Computed values

| compound | space group | system | theory | ionization potential [eV] | lab value |
|---|---|---|---|---|---|
| tin sulfide SnS2 | I-42d, No. 122 | (110) facet, 10.1 Å film | HSE06 | 7.3 | SnS2 (P-3m1): ionisation energy = 6.44 eV (single crystal, 300 K, slight surface contamination, possible band bending, XPS) |